Computed values

complex of hydrogen with silicon-site gold close to where SiO2 meets (001)-oriented Si, 3.6 Å on the silicon side of interface no. 1
functional: DFT (r2SCAN)
remark: one site in one model; not checked against measurements
binding energy (positive if bound) relative to a free H atom (charge +1 before and after): 2.35 eV
binding energy (positive if bound) relative to a free H atom (charge 0 before and after): 2.49 eV
binding energy (positive if bound) relative to a free H atom (charge -1 before and after): 2.15 eV
binding energy (positive if bound) relative to a free H atom (charge -2 before and after): 2.21 eV
binding energy (positive if bound) relative to a free H atom (Fermi level at the VBM of Si): 2.49 eV
binding energy (positive if bound) relative to a free H atom (Fermi level at mid-gap of Si): 2.41 eV

near-interface N_O plus H in an a-SiO2/a-InGaZnO4 stack, a-InGaZnO4 side of interface 1, d = 6.5 Å
functional: hybrid DFT (HSE06)
remark: one site in one model; not checked against measurements
binding energy (positive if bound) relative to a free H atom (charge 0 before and after): 4.41 eV
binding energy (positive if bound) relative to a free H atom (Fermi level at the CBM of amorphous InGaZnO4): 3.57 eV

N substituting for C, plus added H, near the SiO2/4H-SiC(11-20) interface, 2.4 Å into the 4H-SiC from interface 1
functional: HISS
remark: one site in one model; involves a charge that breaks a bond of the interface's own; the passivant doesn't stay bonded at the defect; not checked against measurements
binding energy (positive if bound) relative to a free H atom (charge 0 before and after): 3.11 eV
binding energy (positive if bound) relative to a free H atom (Fermi level at the CBM of 4H-SiC): 1.84 eV